HSE06 + spin-orbit coupling run on Ag2 O12 Sr1 V4 (P4/nbm, #125), hole-type charge carriers (remark: The holes are so heavy that they may hop rather than move in bands, which the calculation assumes) finished: maximum S²σ/τ at 300 K = 4.6 ×10¹⁰ W/(m K² s), maximum S²σ/τ at 600 K = 4.3 ×10¹⁰ W/(m K² s), maximum S²σ/τ at 900 K = 3.7 ×10¹⁰ W/(m K² s)
HSE06 + spin-orbit coupling run on CuZn2InSe4 (I-42m), holes finished: highest power factor normalised by the relaxation time at 300 K with a Seebeck coefficient of magnitude no less than 100 microvolts per K = 7.7 ×10¹⁰ W/(m K² s)
HSE06 + spin-orbit coupling run on Ca2 Ni3 O8 (C2/m, #12), hole-type charge carriers finished: maximum S²σ/τ at 300 K = 10 ×10¹⁰ W/(m K² s), maximum S²σ/τ at 600 K = 16 ×10¹⁰ W/(m K² s), maximum S²σ/τ at 900 K = 20 ×10¹⁰ W/(m K² s)
r²SCAN + spin-orbit coupling run on P2 Pd1 Si3 (P1, #1), electrons as charge carriers (remark: The undoped crystal's own electrons and holes change the coefficient by 10 μV/K or more up to 10¹⁸ per cm³ at 300 K, up to 10¹⁹ at 600 K and up to 10²⁰ at 900 K, and the second set's often at heavier doping and lower temperature too. Those values hang on the gap, and on giving electrons and holes the same relaxation time. r2SCAN usually makes a gap too narrow. HSE06 gives these bands a gap of 0.35 eV) finished: maximum S²σ/τ at 300 K = 11 ×10¹⁰ W/(m K² s), maximum S²σ/τ at 600 K = 32 ×10¹⁰ W/(m K² s), maximum S²σ/τ at 900 K = 53 ×10¹⁰ W/(m K² s)
HSE06 + spin-orbit coupling run on Nb5Ga13 (Cmmm), holes finished: maximum S²σ/τ at 900 K = 14 ×10¹⁰ W/(m K² s)
HSE06 + spin-orbit coupling run on Se4 Te2 W3 (P-6m2, #187), electrons as charge carriers finished: maximum S²σ/τ at 300 K = 11 ×10¹⁰ W/(m K² s), maximum S²σ/τ at 600 K = 29 ×10¹⁰ W/(m K² s), maximum S²σ/τ at 900 K = 50 ×10¹⁰ W/(m K² s)
HSE06 + spin-orbit coupling run on K3Cu3P2 (R-3m), holes finished: maximum S²σ/τ at 300 K = 26 ×10¹⁰ W/(m K² s), maximum S²σ/τ at 600 K = 46 ×10¹⁰ W/(m K² s), maximum S²σ/τ at 900 K = 53 ×10¹⁰ W/(m K² s)
r²SCAN + spin-orbit coupling run on Ag1 Rb2 S4 V1 (Fddd, #70), electrons as charge carriers (remark: The undoped crystal's own electrons and holes change the coefficient by 10 μV/K or more up to 10¹⁸ per cm³ at 900 K, and the second set's often at heavier doping and lower temperature too. Those values hang on the gap, and on giving electrons and holes the same relaxation time. r2SCAN usually makes a gap too narrow; The electrons are so heavy that they may hop rather than move in bands, which the calculation assumes) finished: maximum S²σ/τ at 300 K = 9.2 ×10¹⁰ W/(m K² s), maximum S²σ/τ at 600 K = 14 ×10¹⁰ W/(m K² s), maximum S²σ/τ at 900 K = 14 ×10¹⁰ W/(m K² s)
r²SCAN + spin-orbit coupling run on S1 Sb2 Se2 (R-3m, #166), electrons as charge carriers (remark: The undoped crystal's own electrons and holes change the coefficient by 10 μV/K or more up to 10¹⁸ per cm³ at 300 K, up to 10¹⁹ at 600 K and up to 10¹⁹ at 900 K, and the second set's often at heavier doping and lower temperature too. Those values, of which some even have their sign reversed, hang on the gap, and on giving electrons and holes the same relaxation time. r2SCAN usually makes a gap too narrow. HSE06 gives these bands a gap of 0.18 eV) finished: highest power factor normalised by the relaxation time at 600 K with a Seebeck coefficient of magnitude no less than 100 microvolts per K = 7.7 ×10¹⁰ W/(m K² s)
HSE06 + spin-orbit coupling run on Co1 In1 O6 Te1 (P312, #149), hole-type charge carriers finished: maximum S²σ/τ at 300 K = 20 ×10¹⁰ W/(m K² s), maximum S²σ/τ at 600 K = 30 ×10¹⁰ W/(m K² s), maximum S²σ/τ at 900 K = 31 ×10¹⁰ W/(m K² s)
HSE06 + spin-orbit coupling run on As1 Bi3 S3 (P21/m, #11), electrons as charge carriers finished: highest power factor normalised by the relaxation time at 600 K with a Seebeck coefficient of magnitude no less than 100 microvolts per K = 19 ×10¹⁰ W/(m K² s)
HSE06 + spin-orbit coupling run on Ba2 Bi2 S1 Sr2 (I4/mmm, #139), electrons as charge carriers finished: maximum S²σ/τ at 300 K = 2.5 ×10¹⁰ W/(m K² s), maximum S²σ/τ at 600 K = 8.0 ×10¹⁰ W/(m K² s), maximum S²σ/τ at 900 K = 17 ×10¹⁰ W/(m K² s)
HSE06 + spin-orbit coupling run on Ba3 Nb2 O18 P4 (P-1, #2), hole-type charge carriers finished: maximum S²σ/τ at 900 K = 7.8 ×10¹⁰ W/(m K² s)
HSE06 + spin-orbit coupling run on Hf3 O12 Sr4 Zr1 (P-1, #2), hole-type charge carriers finished: maximum S²σ/τ at 900 K = 56 ×10¹⁰ W/(m K² s)
r²SCAN + spin-orbit coupling run on Ba2GaSnAs (P21/m), holes (remark: The undoped crystal's own electrons and holes change the coefficient by 10 μV/K or more up to 10¹⁹ per cm³ at 300 K, up to 10²⁰ at 600 K and up to 10²⁰ at 900 K, and the second set's often at heavier doping and lower temperature too. Those values hang on the gap, and on giving electrons and holes the same relaxation time. r2SCAN usually makes a gap too narrow. HSE06 gives these bands a gap of 0.22 eV) finished: highest power factor normalised by the relaxation time at 600 K with a Seebeck coefficient of magnitude no less than 100 microvolts per K = 8.4 ×10¹⁰ W/(m K² s)
HSE06 + spin-orbit coupling run on Bi1 S3 Sb3 Te3 (Cm, #8), electrons as charge carriers finished: maximum S²σ/τ at 900 K = 28 ×10¹⁰ W/(m K² s)
HSE06 + spin-orbit coupling run on Cu1 Na2 P1 (Cmcm, #63), hole-type charge carriers finished: maximum S²σ/τ at 300 K = 12 ×10¹⁰ W/(m K² s), maximum S²σ/τ at 600 K = 31 ×10¹⁰ W/(m K² s), maximum S²σ/τ at 900 K = 50 ×10¹⁰ W/(m K² s)
r²SCAN + spin-orbit coupling run on Bi2Ge3S6 (C2/m), holes (remark: The undoped crystal's own electrons and holes change the coefficient by 10 μV/K or more up to 10¹⁸ per cm³ at 300 K, up to 10¹⁹ at 600 K and up to 10²⁰ at 900 K, and the second set's often at heavier doping and lower temperature too. Those values, of which some even have their sign reversed, hang on the gap, and on giving electrons and holes the same relaxation time. r2SCAN usually makes a gap too narrow. HSE06 gives these bands a gap of 0.38 eV) finished: maximum S²σ/τ at 300 K = 6.3 ×10¹⁰ W/(m K² s), maximum S²σ/τ at 600 K = 11 ×10¹⁰ W/(m K² s), maximum S²σ/τ at 900 K = 14 ×10¹⁰ W/(m K² s)
r²SCAN + spin-orbit coupling run on Cd2B2O5 (cadmium pyroborate) (P-1, #2), hole-type charge carriers finished: maximum S²σ/τ at 600 K = 19 ×10¹⁰ W/(m K² s), maximum S²σ/τ at 900 K = 22 ×10¹⁰ W/(m K² s)
HSE06 + spin-orbit coupling run on Ba1 Ga2 Se4 (Cccm, #66), electrons as charge carriers finished: highest power factor normalised by the relaxation time at 900 K with a Seebeck coefficient of magnitude no less than 100 microvolts per K = 21 ×10¹⁰ W/(m K² s)
r²SCAN + spin-orbit coupling run on low kalsilite (KAlSiO4), hole-type charge carriers finished: maximum S²σ/τ at 300 K = 20 ×10¹⁰ W/(m K² s), maximum S²σ/τ at 600 K = 33 ×10¹⁰ W/(m K² s), maximum S²σ/τ at 900 K = 37 ×10¹⁰ W/(m K² s)
HSE06 + spin-orbit coupling run on Pt1 S5 Ta1 (Cmcm, #63), hole-type charge carriers finished: maximum S²σ/τ at 300 K = 0.93 ×10¹⁰ W/(m K² s), maximum S²σ/τ at 600 K = 1.4 ×10¹⁰ W/(m K² s)
HSE06 + spin-orbit coupling run on α'-Sr2SiO4 (Pnma), holes finished: maximum S²σ/τ at 900 K = 29 ×10¹⁰ W/(m K² s)
r²SCAN + spin-orbit coupling run on α-iron tetraphosphide, hole-type charge carriers (remark: The undoped crystal's own electrons and holes change the coefficient by 10 μV/K or more up to 10¹⁸ per cm³ at 900 K, and the second set's often at heavier doping and lower temperature too. Those values hang on the gap, and on giving electrons and holes the same relaxation time. r2SCAN usually makes a gap too narrow) finished: maximum S²σ/τ at 300 K = 10 ×10¹⁰ W/(m K² s), maximum S²σ/τ at 600 K = 19 ×10¹⁰ W/(m K² s), maximum S²σ/τ at 900 K = 22 ×10¹⁰ W/(m K² s)